First-principles data

compound & case & theory & remark & change in surface dipole moment per simulation cell upon adsorption (positive when its positive end faces outward) [e Å] & ΔE_ZPE of adsorption [eV] & harmonic adsorption entropy at 250 °C and 1 bar [J/(mol K)] \\
\hline
dried a-SiO₂ with strained, exposed Si sites and 1.4 free OH/nm² & AsH3 adsorbed, 1.45 nm² cell & r²SCAN+rVV10 & one patch of a glass that a learned potential made; the slab has a lower form & 0.69 & 0.06 & -133 \\
amorphous Si3N4 with 4.3 F and 4.3 NH per nm² & Mo(CO)6 adsorbed, 1.16 nm² cell & r²SCAN+rVV10 & one patch of a glass that a learned potential made; the slab has a lower form & 0.04 & 0.02 & -170 \\